compound & symmetry & case & functional & remark & result \\
\hline
Li2Mn3GaO6 & #5 & - & r²SCAN & - & magnetization M 0.42 μB/atom \\
Li3PS4 & #121 & pressure: 5 GPa & r²SCAN & - & lowest Γ-point phonon frequency excluding acoustic modes (imaginary reported as negative) 94.17 cm^-1 \\
CPH6F & - & atomically thin sheet & PBE+D2 & doubtful & ionization potential (IP) 6.74 eV \\
CaFe2S4 & #141 & pressure: 6 GPa & revPBE & - & highest spin moment of any atom 1.216 μ_B \\
Zr3Ta3Mo2Si4 & #38 & applied [100]–[001] shear of +1.2% & GGA-PBE & - & density of states within about 0.4 eV of the Fermi energy 0.650 states/eV per atom \\
Mg3Se2Te & #156 & biaxially strained by +1.5% in the (0001) plane & WC & - & average volume per atom 29.1 Å³ per atom \\
GeGa2Te4 & I-4m2 & - & PET-OMat-S (machine-learned potential) & without LO-TO splitting & highest optical phonon frequency at Γ 196 cm^-1 \\
Sr3VSn2O9 & C2/c & - & r²SCAN & - & magnetization M 0.07 μB/atom \\
TiMoSTe3 & #156 & - & rev-vdW-DF2 & doubtful: the gap is so narrow that the bands may be crossed or inverted & theoretical E_g^dir 0.280 eV \\
Hg2ZnTe3 & #5 & - & GGA-PBE & doubtful & direction-averaged optical dielectric constant 13.13; direction-averaged n(0) 3.624 \\
ZnGeN2 & #160 & - & LDA & - & length of lattice vector a 3.157 angstrom; cell parameter along the c axis 15.60 angstrom; ρ 6.142 g/cm3; ⟨d_NN⟩ 1.859 angstrom \\
BaSrTi2O6 & #225 & -3% [111] uniaxial strain & BLYP & - & electron band mass 0.56 m₀ \\
ZrSe2 & - & sheet, +6% uniaxial strain in its plane, at right angles to a shortest lattice vector & HSE06@PBE & - & theoretical E_g^dir 1.728 eV \\
Ta3WMo4N4 & #99 & biaxially strained by -0.75% in the (001) plane & GGA-PBEsol & - & lattice strain Δd/d_0 of the (001) planes 0.630 % \\
TiPtAl2 & #31 & - & GGA-PBEsol & - & average volume per atom 15.0 Å³ per atom \\
Sc5AlN6 & P4/mmm & - & r²SCAN & without LO-TO splitting & highest optical phonon frequency at Γ 807 cm^-1 \\